Calculated properties

| compound | symmetry | case | theory | remark | result |
|---|---|---|---|---|---|
| orthorhombic Pd3Ni3Sn2 | Pmmm, orthorhombic | - | r2SCAN+rVV10 | - | DOS near E_F (about ±0.4 eV) 0.670 states/eV per atom |
| Co4PdSe8 | I-4m2 | Fe substituting for Co, 1 in 8 | LDA | - | DOS near E_F (about ±0.4 eV) 0.694 states/eV per atom; electron spin polarization in an energy window around E_F -8.31 %; total spin moment m_s of the cell 1.475 μ_B; maximum site-projected spin moment 1.805 μ_B |
| monoclinic PdNb2S6 | C2/m, monoclinic | - | rVV10 | - | DOS near E_F (about ±0.4 eV) 0.176 states/eV per atom |
| hexagonal Ta3Nb5N8 | P-6m2, hexagonal | - | PBEsol | - | DOS near E_F (about ±0.4 eV) 0.202 states/eV per atom; G_VRH 215.9 GPa; Young's modulus (Voigt–Reuss–Hill average) 537.2 GPa; C11 636.6 GPa; C12 233.7 GPa; C13 186.5 GPa |
| ZrFeCo4 | F-43m | Zn substituting for Fe, 1 in 4 | PBEsol | - | DOS near E_F (about ±0.4 eV) 1.236 states/eV per atom; electron spin polarization in an energy window around E_F -59.35 %; total spin moment m_s of the cell 25.93 μ_B; maximum site-projected spin moment 2.809 μ_B |
| L10 CoPt | - | lead incorporated on the cobalt sublattice (Pb_Co), 1 in 16 | PBEsol | - | DOS near E_F (about ±0.4 eV) 1.119 states/eV per atom; electron spin polarization in an energy window around E_F -59.11 %; maximum site-projected spin moment 1.921 μ_B |
| tetragonal Mg2Ir5B2Ge | P4/mbm, tetragonal | antimony incorporated on the germanium sublattice (Sb_Ge), 1 in 4 | r2SCAN+SOC | - | DOS near E_F (about ±0.4 eV) 0.168 states/eV per atom |
| Zr3TiCo4Ge4 | Cm | - | PBEsol | - | DOS near E_F (about ±0.4 eV) 0.818 states/eV per atom; E_mix (ref. TiCoGe and ZrCoGe, both P63mc) 5.782 meV atom⁻¹ |
| monoclinic SrCa2Zn2 | C2/m, monoclinic | barium incorporated on the strontium sublattice (Ba_Sr), 1 in 5 | r²SCAN | - | DOS near E_F (about ±0.4 eV) 0.808 states/eV per atom |
| monoclinic Mn3Al9Ga | C2/m, monoclinic | middle pair | PBEsol | - | DOS near E_F (about ±0.4 eV) 0.522 states/eV per atom; electron spin polarization in an energy window around E_F 8.55 %; total spin moment m_s of the cell 3.922 μ_B; maximum site-projected spin moment 0.789 μ_B; pair interaction energy (negative = attractive) 0.003 eV |
| Cr5MnRh6 | Cmmm | Cu substituting for Cr (site 3 of 3), 1 in 15 | PBEsol | not the ground state; doubtful | DOS near E_F (about ±0.4 eV) 1.050 states/eV per atom; total spin moment m_s of the cell 0.070 μ_B; maximum site-projected spin moment 2.775 μ_B; electron spin polarization in an energy window around E_F 11.11 % |
| orthorhombic TaNb2Mo2Si10 | Fmmm, orthorhombic | neutral niobium-on-molybdenum antisite defect (Nb_Mo), 45-atom cell | PBEsol | - | DOS near E_F (about ±0.4 eV) 0.282 states/eV per atom |
| ScMnGe | I4/mmm | Hf substituting for Sc, 1 in 10 | PBEsol | - | DOS near E_F (about ±0.4 eV) 0.877 states/eV per atom; electron spin polarization in an energy window around E_F -16.82 %; total spin moment m_s of the cell 15.1 μ_B; maximum site-projected spin moment 1.893 μ_B |
| tetragonal Y2BiO2 | I4/mmm, tetragonal | chromium incorporated on the bismuth sublattice (Cr_Bi), 1 in 5 | MS-B86bl | - | DOS near E_F (about ±0.4 eV) 0.133 states/eV per atom; electron spin polarization in an energy window around E_F 49.16 %; total spin moment m_s of the cell 4.032 μ_B; maximum site-projected spin moment 4.091 μ_B |
| tetragonal Ti4MnIr | P4/mmm, tetragonal | cobalt incorporated on the iridium sublattice (Co_Ir), 1 in 4 | r²SCAN | - | DOS near E_F (about ±0.4 eV) 1.050 states/eV per atom; electron spin polarization in an energy window around E_F -24.15 %; total spin moment m_s of the cell 5.829 μ_B; maximum site-projected spin moment 1.585 μ_B |
| monoclinic Sc3Hf2Ti3N8 | C2/m, monoclinic | - | PBEsol | - | DOS near E_F (about ±0.4 eV) 0.330 states/eV per atom; E_mix (ref. Sc3Hf5N8 and Sc3Ti5N8, both R-3m) 24.15 meV atom⁻¹ |
| CoCrP2 | Pmc21 | - | r²SCAN | - | DOS near E_F (about ±0.4 eV) 0.409 states/eV per atom; electron spin polarization in an energy window around E_F -17.22 %; maximum site-projected spin moment 1.486 μ_B |
| monoclinic Sr2Cu7AgAs4 | Pm, monoclinic | middle pair | PBEsol | - | DOS near E_F (about ±0.4 eV) 0.249 states/eV per atom; pair interaction energy (negative = attractive) -0.048 eV |
| trigonal Ta3MoSi2C6 | P3m1, trigonal | neutral tantalum vacancy (V_Ta) (site 1 of 3), 48-atom cell | vdW-DF-cx | - | DOS near E_F (about ±0.4 eV) 0.403 states/eV per atom |
| tetragonal BaCuGe3 | I4mm, tetragonal | lanthanum incorporated on the barium sublattice (La_Ba), 1 in 5 | MS-B86bl | - | DOS near E_F (about ±0.4 eV) 0.285 states/eV per atom |
| orthorhombic Ni5Al3 | Cmmm, orthorhombic | - | r2SCAN+rVV10 | - | DOS near E_F (about ±0.4 eV) 0.437 states/eV per atom |
| tetragonal TaCoCuAl | P4mm, tetragonal | - | HSE12s | - | DOS near E_F (about ±0.4 eV) 0.401 states/eV per atom |
| In3Sn3Se8 | R-3m | neutral In vacancy (6-fold site), 28-atom cell | PBEsol | - | DOS near E_F (about ±0.4 eV) 0.451 states/eV per atom |
| tetragonal YC2 | I4/mmm, tetragonal | selenium incorporated on the carbon sublattice (Se_C), 1 in 16 | r²SCAN | - | DOS near E_F (about ±0.4 eV) 0.235 states/eV per atom |
| hexagonal MoAl5 | P6322, hexagonal | antimony incorporated on the aluminum sublattice (Sb_Al) (site 1 of 3), 1 in 30 | r²SCAN | - | DOS near E_F (about ±0.4 eV) 0.218 states/eV per atom |
| trigonal Ba3RuCu2O9 | P-3m1, trigonal | neutral barium vacancy (V_Ba) (site 1 of 2), 30-atom cell | r²SCAN | - | DOS near E_F (about ±0.4 eV) 0.519 states/eV per atom; electron spin polarization in an energy window around E_F 26.89 %; total spin moment m_s of the cell 0.875 μ_B; maximum site-projected spin moment 0.316 μ_B |
| Fe2CoPd | P4/mmm | Pt substituting for Pd (site 1 of 2), 16.7% Pt | optB88-vdW | - | DOS near E_F (about ±0.4 eV) 0.887 states/eV per atom; electron spin polarization in an energy window around E_F -60.38 %; total spin moment m_s of the cell 45.3 μ_B; maximum site-projected spin moment 2.902 μ_B |
| tetragonal Hf3NbCN2 | I4mm, tetragonal | titanium incorporated on the hafnium sublattice (Ti_Hf) (4-fold site), 1 in 15 | HISS | - | DOS near E_F (about ±0.4 eV) 0.327 states/eV per atom |
| V5Se4 | I4/m | Ag substituting for V (12-fold site), 1 in 15 | HSE06 | - | DOS near E_F (about ±0.4 eV) 0.483 states/eV per atom |
| monoclinic TaW2MoSe8 | Cm, monoclinic | tellurium incorporated on the selenium sublattice (Te_Se) (site 8 of 8), 12.5% Te | rVV10 | - | DOS near E_F (about ±0.4 eV) 0.301 states/eV per atom |
| tetragonal Sr2MgIr4Sb3 | P-4m2, tetragonal | neutral magnesium-on-antimony antisite defect (Mg_Sb) (4-fold site), 30-atom cell | PBEsol | - | DOS near E_F (about ±0.4 eV) 0.481 states/eV per atom |
| NiCu15 | P-6m2 | neutral Cu vacancy (site 2 of 5), 48-atom cell | optB88-vdW | - | DOS near E_F (about ±0.4 eV) 0.354 states/eV per atom |